{"compound": "Hf2NbMo2C4", "space_group": "C2/m", "method": "PBEsol", "net spin moment [μ_B/atom]": 0.0}
{"compound": "CdCl2", "space_group": "P-3m1", "method": "r2SCAN+rVV10", "net spin moment [μ_B/atom]": 0.0}
{"compound": "CdMo6S8", "space_group": "R-3", "method": "r2SCAN", "net spin moment [μ_B/atom]": 0.0}
{"compound": "BeTiN2", "space_group": "P-3m1", "method": "r2SCAN+rVV10", "net spin moment [μ_B/atom]": 0.0}
{"compound": "ThSe2", "space_group": "Fm-3m", "method": "r2SCAN+rVV10", "net spin moment [μ_B/atom]": 0.0}
{"compound": "PdGe2Te4", "space_group": "R-3m", "method": "r2SCAN", "net spin moment [μ_B/atom]": 0.0}
{"compound": "LaPd2In", "space_group": "Fm-3m", "method": "PBE", "net spin moment [μ_B/atom]": 0.0}
{"compound": "AcMg2Pd2", "space_group": "P4/nmm", "method": "r2SCAN", "net spin moment [μ_B/atom]": 0.0}
{"compound": "Sr8Ti7GeO24", "space_group": "R-3", "method": "r2SCAN", "net spin moment [μ_B/atom]": 0.0}
{"compound": "RaCeN2", "space_group": "R-3m", "method": "r2SCAN", "net spin moment [μ_B/atom]": 0.0}
{"compound": "Tl2Bi3Cu3S7", "space_group": "Cm", "method": "r2SCAN", "net spin moment [μ_B/atom]": 0.0}
{"compound": "Ba2LaPt2", "space_group": "P-3m1", "method": "r2SCAN+rVV10", "net spin moment [μ_B/atom]": 0.0}